Q: What does DFT-HSE06 give for FeCdSn2SbAs3 (Cm, No. 8) (remark: not the ground state)?
A: The computed band-gap energy is 0.00 eV.